Task: estimate the PBEsol+D3(BJ) result for KF [Fm-3m] (+2.4% biaxial strain in the (001) plane).
Answer: calculated E$_{g}$ 6.14 eV
Measurements on unstrained KF (Fm-3m) find a band gap of 10.9 eV.

Task: estimate the DFT-PBE result for HfZr$_{6}$CN$_{6}$ [Cm, monoclinic] (+1.5% biaxial strain in the (100) plane).
Answer: calculated E$_{g}$ 0.00 eV